Calculated properties

- WSSe (P-6m2, #187), N replacing S, sublattice concentration 1/8: MACE-MPA-0+D3(BJ) (machine-learned potential) ΔE_sub 2.4 eV
- Cr3C2 (Cmcm, #63), Ti replacing Cr (site 2 of 2), sublattice concentration 1/18: r2SCAN ΔE_sub -1.5 eV
- ordered Sn0.25Ge0.75O2 (P2/m, #10), N replacing O (site 3 of 4), sublattice concentration 1/32: r2SCAN+D3(BJ)-ATM ΔE_sub 4.3 eV
- AlCl3, Zn replacing Al in a sheet, sublattice concentration 1/8: HSE06 ΔE_sub 4.4 eV